CGeSi6 [Pm, no. 6] by PET-OMAD-S (machine-learned potential) => energy of mixing from GeSi3 and CSi3 in the R3m structure 40.48 meV/atom